DFT results

formula; system; functional; remark; E_seg at the most stable site vs. the same site type in bulk RuAl (negative if bound) [eV]
Mg_Al substitution at the Σ3 (111)[1-10] STGB in CsCl-type RuAl; 1.62 solute atoms per nm²; r2SCAN; not checked against measurements; -1.07